Computed values

## CsCoHfF7 (cesium cobalt hafnium fluoride) [#63]
PBE+U results
magnetic moment: 0.30 μB/atom

## Sc5AlN6 [P2/m]
PBEsol results
remark: doubtful: the gap is so narrow that the bands may be crossed or inverted
calculated band gap: 0.03 eV

## In3PSb2 [I4/mmm], +0.8% uniaxial strain along [100]
revPBE results
density of states within about 0.2 eV of the Fermi level: 0.589 states/eV per atom

## NiAs-type MoN
LDA results
density of states within about 0.2 eV of the Fermi level: 0.454 states/eV per atom
mean Fermi velocity: 7.123 10⁵ m/s

## Rb2LaLuS4 (rubidium lanthanum lutetium sulfide) [#12]
HSE06@PBE results
calculated smallest direct gap: 3.475 eV

## Sc2InGaO6 (scandium indium gallium oxide) [#164], uniaxially strained by +1.5% along [11-20]
PBE results
mean transverse strain: -0.645 %

## Ga5AlAs3Sb3 [R3]
PBE results
volume: 27.4 Å³/atom

## CdGe2SnO5 [P3m1], on the lattice of ZnGe2SnO5
rVV10 results
calculated band gap: 0.00 eV